First-principles data

compound; method; remark; enthalpy of activation, ΔH‡, at T = 298 K for a single step, with separated reactants as the zero of enthalpy [kJ mol⁻¹]
gas-phase reaction GaH3 + H2S → GaH2(SH) + H2; r²SCAN-D4//PBE0-D3(BJ); "not checked against measurements; the barrier from the reactants' complex may be much higher"; 5.3